First-principles data

Tl2HfSe3 in P2_1/m, monoclinic, (010) surface, 7.9 Å film / EV93 / calculated electronic band gap: 2.2 eV
Hf4C3N, (110)-cut slab, about 11 Å thick ({100} on the underlying cubic axes), with Si for the outermost C / rev-vdW-DF2 / calculated electronic band gap: 0.0 eV
Ti2NbGe6, (001)-cut slab, about 14 Å thick ({0001} on the underlying hexagonal axes), with Mo for the outermost Ti / HISS / calculated electronic band gap: 0.0 eV
Ba3SrCu4O6 in P1, triclinic / hybrid DFT (HSE06) / calculated electronic band gap: 3.5 eV
BaZnGa in Pnma, orthorhombic / DFT (r2SCAN) / calculated electronic band gap: 0.0 eV
TiVO4 in C2/m, (001) surface, 18.5 Å film / AM05 / calculated electronic band gap: 0.0 eV
Hf3Cu in P4/mmm, tetragonal, (110) surface, 4.4 Å film / hybrid DFT (HSE06) / calculated electronic band gap: 0.0 eV
Sc3RuCoGa4 in P-6, hexagonal / PBEsol+DMFT / calculated electronic band gap: 0.0 eV